Calculated properties

With r2SCAN, we obtain for YScCTe (P6<sub>3</sub>mc, #186) (in the YScCSe lattice) a density of states within about 0.2 eV of the Fermi level of 0.130 states/eV per atom, a shear modulus (Hill average) of 80.83 GPa, a Young's modulus (Hill average) of 204.9 GPa, an elastic constant C11 of 223.1 GPa, an elastic constant C12 of 92.49 GPa and an elastic constant C13 of 110.5 GPa.

Calculations on Ru<sub>2</sub>Ga<sub>2</sub>Ge (P-3m1, #164) with SG4 yield a density of states within about 0.2 eV of the Fermi level of 0.506 states/eV per atom.

Calculations on Sn<sub>4</sub>CGe<sub>3</sub> (P3m1, #156) with r2SCAN (remark: doubtful) yield a density of states within about 0.2 eV of the Fermi level of 0.242 states/eV per atom.

Calculations on LaAuSbBi (Pmm2, #25) (under uniaxial strain of -3% in the [001] direction) with r2SCAN yield a density of states within about 0.2 eV of the Fermi level of 0.355 states/eV per atom, an energy relative to the unstrained cell of 2.673 meV/atom and a uniaxial stress, positive in tension of -1.128 GPa.

Calculations on W<sub>2</sub>Ru<sub>5</sub>Ni (Amm2, #38) with HSE06 yield a density of states within about 0.2 eV of the Fermi level of 0.399 states/eV per atom.

With LDA, we obtain for ZnPd<sub>3</sub> (P6<sub>3</sub>/mmc, #194) (in the MnPd<sub>3</sub> lattice) a density of states within about 0.2 eV of the Fermi level of 1.115 states/eV per atom.

With LDA, we obtain for AgCu<sub>4</sub>NiBi<sub>2</sub> (Pm, #6) a density of states within about 0.2 eV of the Fermi level of 0.394 states/eV per atom.

With PBEsol+SOC, we obtain for RuI3 (P-31m) a density of states within about 0.2 eV of the Fermi level of 1.106 states/eV per atom and a largest spin moment on one atom of 0.000 μB.